{"formula": "Ni2Sc3Si3", "sg": "Cmcm", "xc": "r²SCAN", "lowest principal value of ρ_e-ph at 300 K from the r2SCAN functional [μΩ cm]": 33.77}
{"formula": "LaZn2PN4", "sg": "I-42m", "case": "temperature: 300", "xc": "PET-OMat, anharmonic (SCPH), static frequency at 300 K, on a structure that the potential relaxed and DFT didn't", "static ω(Γ) of the lowest optical branch at T = 300 K (SCPH, MLIP) [cm⁻¹]": 144}
{"formula": "GaThSbO6", "sg": "P312", "xc": "r²SCAN", "calculated band-gap energy [eV]": 4.33}
{"formula": "GaLi3Cs2O4", "sg": "Ibam", "xc": "HSE", "E_form [eV/atom]": -1.77}
{"formula": "In2SrP2", "sg": "P63/mmc", "xc": "HSE06, of the electrons alone, at long wavelengths", "n_max − n_min": 0.103, "optical refractive index": 3.105}
{"formula": "NiMg4Sr(100) surface", "sg": "Pmma", "case": "no spin", "xc": "r²SCAN", "vacuum work function [eV]": 3.28}
{"formula": "WAs14O24", "sg": "P1", "xc": "r2SCANh", "electronic dielectric constant": 3.10, "min ω_opt(Γ) [cm⁻¹]": 25, "top of the phonon spectrum at Γ with the LO–TO correction applied [cm⁻¹]": 1035}
{"formula": "Ti4CO", "sg": "I-4m2", "case": "spin-orbit: if heavy", "xc": "linear response in r2SCAN", "electron-phonon coupling constant": 0.51}
{"formula": "AgMg2Sc2", "sg": "I4/mmm", "xc": "revTPSS", "mass per unit volume [g/cc]": 3.77, "Fermi-level density of states [per eV per atom]": 0.83}
{"formula": "Cd2MgSe2S", "sg": "Cmc21", "xc": "strained cells' levels (r2SCAN, without spin-orbit coupling)", "valence-band deformation potential [eV]": 1.4}
{"formula": "Mg3Ti2O7", "sg": "Cmc21", "xc": "r²SCAN", "largest principal value of the r2SCAN BTE lattice thermal conductivity tensor at 300 K [W/m·K]": 4.04}
{"formula": "Pd3Ti2", "sg": "Cmcm", "xc": "GGA-PBEsol", "net magnetic moment μ [μB per atom]": 0.00}
{"formula": "In3Au3Ca", "sg": "Pmmn", "xc": "r²SCAN", "net magnetic moment μ [μB per atom]": 0.00}
{"formula": "Y2Ni3", "sg": "Cmce", "xc": "r²SCAN", "rms Fermi velocity [10⁵ m/s]": 2.73, "unscreened plasma frequency along a [eV]": 2.51, "ω_p (E ∥ b) [eV]": 2.59, "unscreened plasma frequency along c [eV]": 2.80}
{"formula": "SnZrO4", "sg": "P2/c", "case": "temperature: 300", "xc": "r²SCAN", "largest principal value of the r2SCAN BTE lattice thermal conductivity tensor at 300 K [W/m·K]": 14.48, "isotopically pure average lattice thermal conductivity at 300 K (r2SCAN, BTE) [W/m·K]": 12.79, "relative weight of four-phonon processes in the scattering of heat-conducting phonons at 300 K (r2SCAN Boltzmann transport) [%]": 3.0, "phonon mean free path at 50% cumulative lattice thermal conductivity at 300 K (BTE, r2SCAN) [nm]": 48.2, "r2SCAN-BTE κ_l ∥ a at 300 K [W/m·K]": 13.81, "r2SCAN lattice thermal conductivity κ_L in the b direction at 300 K from the phonon Boltzmann equation [W/m·K]": 10.35}
{"formula": "rock-salt SrS", "sg": "Fm-3m", "xc": "r²SCAN", "net magnetic moment μ [μB per atom]": 0.00}
{"formula": "NiSbO4", "sg": "Cmmm", "xc": "r²SCAN", "highest magnetic moment on any atom [μ_B]": 1.00, "magnetization [T]": 0.19, "modulus of the electron spin polarization P(E_F) [%]": 100, "FM stabilisation energy against the most favourable competing order [meV per magnetic atom]": 13}
{"formula": "Sn2Ti3Li4O12", "sg": "C2/c", "xc": "HSE", "calculated band-gap energy [eV]": 4.48}
{"formula": "lithium gallate", "sg": "Pna21", "xc": "r²SCAN", "G [GPa]": 50, "modulus of elasticity in tension [GPa]": 129}
{"formula": "MgSn2O3", "sg": "Pnma", "xc": "Boltzmann equation in r2SCAN", "fractional contribution of intermode tunnelling to κ_ph at T = 300 K from the phonon Boltzmann equation in r2SCAN [%]": 8.94, "max/min LTC anisotropy at 300 K (DFT-r2SCAN + BTE)": 2.29, "300 K lattice thermal conductivity (LTC) in the lowest-κ direction from r2SCAN Boltzmann transport calculations [W/m·K]": 2.76, "r2SCAN Boltzmann-equation mean phonon linewidth relative to frequency at 300 K [%]": 2.98, "direction-averaged lattice contribution to the thermal conductivity at 300 K from Boltzmann transport theory at the r2SCAN level [W/m·K]": 4.02}
{"formula": "Pb2CuP2O8", "sg": "P-1", "xc": "r2SCAN+U", "net magnetic moment μ [μB per atom]": 0.00}
{"formula": "PtYF7", "sg": "P21/c", "xc": "r2SCAN0", "electronic dielectric constant": 2.42, "min ω_opt(Γ) [cm⁻¹]": 68, "top of the phonon spectrum at Γ with the LO–TO correction applied [cm⁻¹]": 695}
{"formula": "SnMg5Y6", "sg": "Cmmm", "xc": "the Boltzmann equation for a metal (r2SCAN, scaled by Ziman's formula, with PBEsol's spin-orbit correction)", "ρ_ph(77 K) from Ziman's formula (r2SCAN, with any SOC correction) [μΩ cm]": 10.10}
{"formula": "NiVTe2", "sg": "P-3m1", "xc": "r2SCAN+rVV10", "mean atomic volume [Å³ per atom]": 20.8}
{"formula": "CrSc3O6", "sg": "R-3", "xc": "r2SCAN+U", "E_form [eV/atom]": -3.56}
{"formula": "zinc blende ZnS", "sg": "F-43m", "xc": "r2SCAN+rVV10", "r2SCAN full-QHA average linear CTE at 300 K [10⁻⁶/K]": 6.7, "fraction of the positive contribution to thermal expansion canceled by modes with negative Grüneisen parameters at 300 K (r2SCAN) [%]": 12, "measured": "linear thermal expansion coefficient = 6.36 10⁻⁶/K (zincblende, 300 K)"}
{"formula": "ordered inverse spinel magnesium gallate(110) surface", "sg": "P4122", "xc": "r²SCAN", "surface energy γ [J m⁻²]": 1.35}
{"formula": "SnP2S6", "sg": "R3", "case": "carriers: electrons", "xc": "HSE06 with spin-orbit coupling where it matters, over all directions", "electron effective mass m* [m_0]": 0.50}
{"formula": "AgCu2PS4", "sg": "Pmn21", "case": "(230) surface", "xc": "r2SCAN+rVV10", "surface energy γ [J m⁻²]": 0.45}
{"formula": "MgV4O10", "sg": "Amm2", "xc": "r2SCAN+U", "lowest optic-mode frequency ω_opt,min [cm⁻¹]": 76}
{"formula": "CaY3In4", "sg": "R-3m", "case": "(12-38) surface", "xc": "r2SCAN+rVV10", "vacuum work function [eV]": 3.32}
{"formula": "arsenic selenide(201) surface", "sg": "Pnma", "xc": "r2SCAN+rVV10", "surface energy γ [J m⁻²]": 0.23}